DFT results

HSE06 hybrid DFT predicts that a (112̄0) slab of CdZn₂STe₂ (P3m1, trigonal) (film 4.2 angstroms in thickness) has an ionization energy of 6.1 eV.

r2SCAN meta-GGA predicts that a (100) slab of ordered Zr₀.₂₅Ti₀.₇₅N (I4/mmm, tetragonal) (film 10.8 angstroms in thickness) has a specific surface energy of 1.4 J/m².

r2SCAN meta-GGA predicts that a (101̄0) slab of MnIr₃Al₂ (P3̄m1, trigonal) (film 3.7 angstroms in thickness) has a total magnetic moment per atom of 0.7 μB per atom.

DFT-LDA gives the neutral V_K defect in KC₂N₂I (C2/m, monoclinic) (24 atoms/cell) (remark: doubtful: the moment doesn't fit the electron count, so bands are partly filled on this k-mesh) a net spin magnetisation per cell of 0.787 μ_B and a maximum local spin moment of 0.208 μ_B.

GGA-PBEsol gives the neutral Hᵢ defect in WPt₆Ni (P4/mmm, tetragonal) (32 atoms/cell) a density of electronic states g(E) within roughly 0.4 eV on either side of the Fermi level of 1.011 states/eV per atom, an electron spin polarization in an energy window around EF of -15.00 %, a net spin magnetisation per cell of 2.651 μ_B and a maximum local spin moment of 0.484 μ_B.

HISS predicts that a (100) slab of Ag₇Cu₂ (P1̄, triclinic) (film 4.8 angstroms in thickness) (remark: doubtful: a label or description may not fit the structure that was computed) has an E_vac − EF of 3.9 eV.

DFT-LDA gives the neutral V_N defect in Y₂NCl₃ (Pbcn, orthorhombic) (24 atoms/cell) a net spin magnetisation per cell of 1 μ_B and a maximum local spin moment of 0.315 μ_B.

PET-OMat-S (machine-learned potential) gives Au substituting for Cu in MgCu2SbS4 (I-42m) (1 in 8) a ΔE_sub of 0.5 eV.

r2SCAN meta-GGA predicts that a (010) slab of K₂PdS₂ (Cmc2₁, orthorhombic) (film 5.7 angstroms in thickness) has a specific surface energy of 0.4 J/m².

GGA-PBEsol gives the neutral V_Si defect in Sr₂RuRhSi₂ (P4̄m2, tetragonal) (24-atom host supercell, chemical potentials taken from the elemental phases) a formation enthalpy of 3.5 eV.

MACE-MPA-0 (machine-learned potential) gives a (001) slab of Ru₄Ir₄Ni (I4/mmm, tetragonal) (film 5.6 angstroms in thickness) a specific surface energy of 2.9 J/m².

mTASK gives Pt₃SeS₅ (Cm, monoclinic) (remark: doubtful) a conduction-band effective mass of 0.35 m0.

r2SCAN meta-GGA predicts that the (010) surface of WVO4 (Pmn21) (9.4 Å film) (remark: doubtful) has a shortest interatomic distance of 1.796 angstrom.

GGA-PBEsol predicts that the Pt_Cu defect in La₂CoCuC (P4/mmm, tetragonal) (substitution level 1/6) has a ΔE_sub of -1.7 eV.

MACE-MPA-0 (machine-learned potential) gives the neutral Oᵢ defect in Hf₄SnC₂Bi (P6̄m2, hexagonal) (32-atom host supercell, chemical potentials taken from the elemental phases) a formation enthalpy of -2.6 eV.

HSE06 hybrid DFT gives the neutral Zn_Nb defect in Ti₄Nb₄Zn (I4/mmm, tetragonal) (27-atom host supercell, chemical potentials taken from the elemental phases) (remark: doubtful: it includes the strain energy of another functional's geometry) a formation enthalpy of -0.2 eV.

TM gives a (112̄0) slab of ordered In₀.₅Ga₁.₅NAs (P3m1, trigonal) (film 9.1 angstroms in thickness) (remark: doubtful: it includes the strain energy of another functional's geometry) a specific surface energy of 0.0 J/m².

RPA@r2SCAN gives Li₂SOH₂ (Pmn2₁, orthorhombic) a formation energy referenced to the Ama2 phases of LiOH and LiSH of 23.96 meV atom⁻¹.

HSE06 hybrid DFT gives ZrAuZn₂ (Cmcm, orthorhombic) a density of electronic states g(E) within roughly 0.4 eV on either side of the Fermi level of 0.372 states/eV per atom.

GGA-PBEsol gives Cl substituting for Br in ScBi2S4Br (C2/m) (1 in 6) (remark: doubtful: it relaxed to a cell whose proportions differ from the given one's by over 8%) a theoretical maximum bandgap in the neighbourhood of the Fermi energy of 1.692 eV and a theoretical highest occupied to lowest unoccupied eigenvalue gap of 1.692 eV.

DFT-LDA gives the Tl_In defect (site 2 of 3) in ordered In₀.₅Ga₀.₂₅Al₀.₂₅Sb (P4̄m2, tetragonal) (substitution level 1/8) (remark: doubtful: it includes the strain energy of another functional's geometry) a ΔE_sub of 0.5 eV.

DFT-LDA gives Sc4GeS2 (P21/m) a density of electronic states g(E) within roughly 0.4 eV on either side of the Fermi level of 0.671 states/eV per atom.

HSE06 hybrid DFT predicts that a (010) slab of BaCo₂Ga₅ (Immm, orthorhombic) (film 13.7 angstroms in thickness) (remark: doubtful: it includes the strain energy of another functional's geometry) has a specific surface energy of 1.1 J/m².

HSE06 hybrid DFT gives NiCu3 (R-3m) a density of electronic states g(E) within roughly 0.4 eV on either side of the Fermi level of 0.305 states/eV per atom, a VRH shear modulus G of 43.41 GPa, an isotropic Young's modulus in the Voigt–Reuss–Hill (VRH) scheme of 118.6 GPa, a c11 of 231.4 GPa, a c12 of 117.8 GPa and a c13 of 97.53 GPa.